Computed values

Q: What does r²SCAN give for PrAu5Zn (space group I-4m2)?
A: The formation energy from the elements is -0.52 eV/atom.

Q: What does r²SCAN give for NiCoO2 (space group R-3m)?
A: The formation energy from the elements is -1.12 eV/atom.

Q: What does r2SCAN+D4 give for Hg3ZnBr4 (space group C2/m)?
A: The formation energy from the elements is -0.60 eV/atom.

Q: What does r²SCAN give for Ba2Ir4B (space group F-43m) (no spin)?
A: The formation energy from the elements is -0.26 eV/atom.

Q: What does r²SCAN give for ZnSO4 (space group F-43m)?
A: The formation energy from the elements is -1.47 eV/atom.
As measured, ZnSO4 (Pnma) has a formation enthalpy of -978.55 kJ/mol (298 K).

Task: estimate the r²SCAN result for Pr3Ni3Bi4 (space group I-43d).
Answer: formation energy from the elements -0.65 eV/atom

Q: What does r²SCAN give for EuB2O3F2 (space group P31m)?
A: The formation energy from the elements is -3.12 eV/atom.

Task: estimate the r²SCAN result for CoO(OH) (space group Pmn21).
Answer: formation energy from the elements -1.23 eV/atom